Computed values

| compound | symmetry | system | theory | remark | result |
|---|---|---|---|---|---|
| Sc₈SnSiGe₂S₄ | C2/m, no. 12 | - | TM | - | density of states within about 0.4 eV of the Fermi level 0.393 states/eV per atom |
| Ta₂NbSb | P4₂/mmc, no. 131 | neutral tantalum on the antimony site (Ta_Sb), supercell of 32 atoms | r²SCAN | - | density of states within about 0.4 eV of the Fermi level 0.634 states/eV per atom |
| TaNi₅ | F4̄3m, no. 216 | substitutional copper impurity at the nickel site (Cu_Ni) (16-fold site), substitution level 1/20 | PBEsol | - | density of states within about 0.4 eV of the Fermi level 0.803 states/eV per atom |
| Ti₃C₂Si MAX phase | - | substitutional sodium impurity at the silicon site (Na_Si), substitution level 1/8 | r²SCAN+D3(BJ) | - | density of states within about 0.4 eV of the Fermi level 0.355 states/eV per atom |
| CaLaCo₄ | F4̄3m, no. 216 | neutral lanthanum on the calcium site (La_Ca), supercell of 24 atoms | HSE12 | doubtful: the run may have ended in a false, metastable or unconverged electronic or spin state | density of states within about 0.4 eV of the Fermi level 0.471 states/eV per atom; spin polarisation near the Fermi level -50.14 %; net spin moment of the cell 18.55 μB; largest spin moment on one atom 1.873 μB |
| Co₂Al₂Si | P3̄m1, no. 164 | substitutional indium impurity at the aluminum site (In_Al), substitution level 1/12 | r²SCAN+rVV10 | - | density of states within about 0.4 eV of the Fermi level 0.567 states/eV per atom |
| In5Al | Fmmm | - | HSEsol | - | density of states within about 0.4 eV of the Fermi level 0.381 states/eV per atom |
| Ni₃ZnSi₂ | P6/mmm, no. 191 | - | optPBE-vdW | - | density of states within about 0.4 eV of the Fermi level 0.422 states/eV per atom |
| In₂Au₂Sn₃ | I4mm, no. 107 | substitutional silver impurity at the indium site (Ag_In) (12-fold site), substitution level 1/10 | WC | - | density of states within about 0.4 eV of the Fermi level 0.383 states/eV per atom |
| HfZrC₂ | P3m1, no. 156 | substitutional scandium impurity at the zirconium site (Sc_Zr) (site 2 of 3), substitution level 1/9 | r²SCAN+rVV10 | - | density of states within about 0.4 eV of the Fermi level 0.151 states/eV per atom |
| Ba₄Ag₃Cu | Pmm2, no. 25 | neutral barium vacancy defect (Vac_Ba) (next to 5 Ag and 2 Cu), supercell of 32 atoms | HSE12 | - | density of states within about 0.4 eV of the Fermi level 0.574 states/eV per atom |
| VW | Pm3̄m, no. 221 | substitutional titanium impurity at the vanadium site (Ti_V), substitution level 1/16 | r²SCAN+SOC | - | density of states within about 0.4 eV of the Fermi level 0.927 states/eV per atom |
| Ca₈Bi₅S | I4̄, no. 82 | - | r²SCAN | - | density of states within about 0.4 eV of the Fermi level 0.406 states/eV per atom |
| UFeGa₅ | P4/mmm, no. 123 | - | vdW-DF2 | - | density of states within about 0.4 eV of the Fermi level 0.933 states/eV per atom; spin polarisation near the Fermi level 19.80 %; largest spin moment on one atom 1.417 μB |
| CaYSe₂ | R3̄m, no. 166 | substitutional phosphorus impurity at the selenium site (P_Se), substitution level 1/14 | LDA | - | density of states within about 0.4 eV of the Fermi level 0.346 states/eV per atom |
| Ag2Cu2Al3 | R3m | neutral Ag vacancy (next to 9 Ag and 3 Cu), 28-atom cell | r²SCAN | - | density of states within about 0.4 eV of the Fermi level 0.278 states/eV per atom |